formula; space group; theory; cohesive energy per atom [eV atom⁻¹]; DOS(EF) [per eV per atom]
ZrGeSi; Cmcm, No. 63; DFT-r2SCAN; 5.37; 0.215